Simulation summary

Crystal & Functional & Heat of formation [eV atom⁻¹] & observed \\
\hline
rutile SnO$_{2}$ & DFT-r2SCAN & -1.9 & formation enthalpy -577.6 kJ/mol (298 K) \\